DFT results

1. partially Cl-substituted H–Si(111), one H per top Si atom before 7.8 H→Cl exchanges per nm², one impact of a neutral 50 eV Ar atom, θi = 0°, b = 1.72 Å from Cl at +2.1 Å and 1.72 Å from Si at 0 Å relative to the top, T_slab = 0 K: r2SCAN molecular dynamics (remark: the slab is thin for this impact; one trajectory, not a mean) largest depth attained by Ar along the inward normal from the uppermost host atom (negative above it) 5.17 angstrom